Computed values

compound  space group  system  theory  remark  result
Nb3VTe8  R-3m  -  LDA  not the ground state  calculated band gap 0.0 eV
NbCu$_{2}$(100) surface  #139  8.1 Å film  vdW-DF3-opt2  -  density of states within about 0.2 eV of the Fermi level 0.792 states/eV per atom
LaNiGe(100) surface  #129  6.3 Å film  BLYP  doubtful: it includes the strain energy of another functional's geometry  surface energy 0.8 J/m²
Ru2Cl5Br  Amm2  Te substituting for Cl (site 1 of 3), 1 in 20  rev-vdW-DF2  -  density of states within about 0.4 eV of the Fermi level 0.677 states/eV per atom
LaCuSe$_{2}$  #14  Cl dopant on a Se site (3-fold site), 1 in 16  HSE06  doubtful: it includes the strain energy of another functional's geometry  substitution energy 0.7 eV
ScHf3Al8  Cm  Ga substituting for Al (site 2 of 4), 1 in 24  HSE06  -  density of states within about 0.4 eV of the Fermi level 0.277 states/eV per atom
U$_{3}$Pd$_{3}$Sb$_{4}$  #220  -  LDA  -  largest spin moment on one atom 1.904 μB
AuAsTe(100) surface  #12  11.8 Å film  r2SCAN  -  density of states within about 0.2 eV of the Fermi level 0.429 states/eV per atom
TiNb5Mo6  Immm  neutral Mo vacancy (next to 6 Nb and 2 Ti), 24-atom cell, from the pure elements  PBEsol  -  defect formation energy 2.9 eV
GaAl$_{2}$As$_{3}$  #36  -  r2SCAN  -  lattice constant a 12.01 Å; lattice constant b 6.930 Å; lattice constant c 6.590 Å
Rb2NaIrCl6  P-3m1  (11-20) surface, 10.5 Å film  BLYP  -  electron affinity 3.2 eV
Ba$_{2}$Mg$_{6}$Si$_{2}$Ge  #38  -  PBEsol  -  density of states within about 0.4 eV of the Fermi level 0.397 states/eV per atom; energy of mixing from Ba2Mg6Ge3 and Ba2Mg6Si3 in the P-62m structure -0.021 meV/atom
ZrTiCSe  #186  Si dopant on a C site, 1 in 8  r2SCAN  -  density of states within about 0.4 eV of the Fermi level 0.315 states/eV per atom
Cr$_{2}$CoB$_{2}$(101) surface  #127  5.2 Å film  SevenNet-l3i5 (machine-learned potential)  -  surface energy 3.9 J/m²
AgBi2O3F  P21/m  Mg substituting for Ag, 1 in 4  LDA  doubtful: it includes the strain energy of another functional's geometry  substitution energy -3.0 eV
Ba4Na4SeS3F4  I4mm  -  PET-MAD-S 1.6 (machine-learned potential)  -  volume 23 Å³ per atom
ScTi$_{2}$Ru$_{3}$  #123  Pt dopant on a Ru site (next to 6 Ru and 8 Ti), 1 in 12  PBEsol  -  substitution energy -0.7 eV
Ti$_{2}$Pt  -  (100) thin film, about 8 Å thick, with Rh for the outermost Pt  HISS  -  work function 3.5 eV
Cs2FeF4  I4/mmm  -  MS1  -  largest spin moment on one atom 3.718 μB
Ga$_{3}$BNP$_{3}$  #8  -  vdW-DF2  -  volume 17 Å³ per atom
Ta$_{2}$NiAl$_{3}$  #166  -  PBEsol  -  density of states within about 0.4 eV of the Fermi level 0.560 states/eV per atom
HfNb7Al2C6  P3m1  -  rSCAN  -  density of states within about 0.4 eV of the Fermi level 0.241 states/eV per atom
FeNiSe$_{4}$  #12  2D sheet, 2 layers  rMS-RPBEl  -  density of states within about 0.2 eV of the Fermi level 0.462 states/eV per atom; spin polarisation near the Fermi level -44.14 %; largest spin moment on one atom 1.502 μB
Ti3NbIr4Co4  Imm2  -  HSE06  doubtful: it includes the strain energy of another functional's geometry  energy of formation -0.4 eV per atom